{"formula": "Ni₉Si₂As(0001)", "sg": "P-3m1", "case": "slab: large", "xc": "r2SCAN", "adsorption energy of H2O by r2SCAN [eV]": -0.46, "adsorption energy of NH3 by r2SCAN [eV]": -1.00, "adsorption energy of H2O less that of NH3 by r2SCAN [eV]": 0.54}